Simulation summary

γ-MoC (P-6m2) (+3% biaxial strain in the (10-10) plane, other dimensions held) was studied in PET-OMAD-S (machine-learned potential), where its frequency of the lowest Γ-point optical mode (negative values denote imaginary frequencies) equals 491.7 cm-1.
Within PBEsol, Hf2GeSiO8 (C2/m, #12) is found to have a frequency of the lowest Γ-point optical mode (negative values denote imaginary frequencies) of 60.06 cm-1, a mean electronic dielectric constant ε_∞ of 4.592 and a polarization-averaged long-wavelength refractive index of 2.143.
Within HSE06, intermetallic Zr5In (Cmmm, #65) is found to have a frequency of the lowest Γ-point optical mode (negative values denote imaginary frequencies) of 112.7 cm-1.
CrAs2 (C2/m) (+1.5% uniaxial strain along [001]) was studied in PET-OMat-S (machine-learned potential), where its frequency of the lowest Γ-point optical mode (negative values denote imaginary frequencies) equals 118.3 cm-1.
Within r²SCAN, Ag2Al (Cm) is found to have a frequency of the lowest Γ-point optical mode (negative values denote imaginary frequencies) of 66.97 cm-1.
InCdGaF6 (indium cadmium gallium fluoride) (P312, #149) (+3.6% (0001) biaxial strain, out-of-plane dimension fixed) was studied in PBEsol, where its frequency of the lowest Γ-point optical mode (negative values denote imaginary frequencies) equals 32.16 cm-1, its mean electronic dielectric constant ε_∞ equals 2.680, its polarization-averaged long-wavelength refractive index equals 1.637 and its optical birefringence (extraordinary minus ordinary) equals -0.020.
Within r2SCAN+rVV10, B1 PbSe (sheared by +6.75% between the [110] and [001] axes) is found to have a frequency of the lowest Γ-point optical mode (negative values denote imaginary frequencies) of 14.16 cm-1.
Within HSE06, CsCl-type RuSi (Pm-3m, #221) (sheared by +3.38% between the [110] and [001] axes) is found to have a frequency of the lowest Γ-point optical mode (negative values denote imaginary frequencies) of 186.8 cm-1.
WP2 (Cmc21) (+2% biaxial strain in the (001) plane) was studied in PET-OMAD-S (machine-learned potential), where its frequency of the lowest Γ-point optical mode (negative values denote imaginary frequencies) equals 141.7 cm-1.
Within r²SCAN, Ag3PS4 (Pmn21, #31) ((100) in-plane biaxial strain of +1%) is found to have a frequency of the lowest Γ-point optical mode (negative values denote imaginary frequencies) of 25.37 cm-1, a mean electronic dielectric constant ε_∞ of 6.404 and a polarization-averaged long-wavelength refractive index of 2.531.
Within HSE06, InGaAl2P2Sb2 (P2, #3) ((001) in-plane biaxial strain of +1.2%) is found to have a frequency of the lowest Γ-point optical mode (negative values denote imaginary frequencies) of 63.21 cm-1.
Al2PSb (Cm, #8) (keeping the Ga2PSb lattice) was studied in PET-OMAD-S (machine-learned potential), where its frequency of the lowest Γ-point optical mode (negative values denote imaginary frequencies) equals 50.88 cm-1.